Task: estimate the r2SCAN+rVV10 result for the reaction O-[C3H9Si]* + Hf(MeCp)2Me(OMe) → O-Hf(MeCp)2(OMe)* + [C3H9Si]Me (Hf(MeCp)2Me(OMe) = methoxo(methyl)bis(methylcyclopentadienyl)hafnium) at a full inhibitor layer of (dimethylamino)trimethylsilane (bound by SiMe3(NMe2) + H* → SiC3H9* + C2H7N; 2.8 per nm²), less one molecule per cell, on amorphous SiO2 film surface with an areal OH density of 4.1/nm² (surface cell area 1.45 nm²) (remark: an unconfirmed saddle; one patch of a glass that a learned potential made; the slab has a lower form).
Answer: length of the reacting Si–C bond in the transition-state structure 2.21 Å, length of the reacting Hf–O bond in the transition-state structure 4.76 Å, length of the reacting Si–O bond in the transition-state structure 1.89 Å and length of the reacting Hf–C bond in the transition-state structure 2.39 Å